Simulation summary

Within DD-PBE0 on HSE06 geometries, a nearest-neighbor P_Si–Cᵢ pair in 4H-SiC (No. 186) (4H polytype, charge 0, spin 1/2, on the hexagonal site of Si, about Cs symmetry, nucleus: C with 1 C at 1.40 Å and 3 Si at 1.83 to 1.88 Å, 1.4 Å from the atom with the most spin) is found to have a ¹³C Fermi contact term a of -5.00 MHz, a b(¹³C) (where A∥ = a + 2b) of 12.1 MHz and a net unpaired spin inside the atomic Voronoi polyhedron of 0.123 electrons.